Simulation summary

Q: What does r2SCAN with HSE06 band edges give for potassium at the barium position (K_{Ba}) in Ba2NdSbO6 [R-3]?
A: The ZPL energy for electron capture by the 0 charge state is 4.92 eV, the Franck–Condon shift for electron capture at charge 0 is 1.27 eV, the average phonon energy for electron capture in charge state 0 is 52 meV, the Huang–Rhys factor S (lower bound, electron capture, q = 0) is 24.2, the configuration-coordinate crossing-point barrier for electron capture by the 0 charge state is 2.64 eV and the luminescence band maximum for radiative capture of an electron by the defect with charge 0 is 3.66 eV.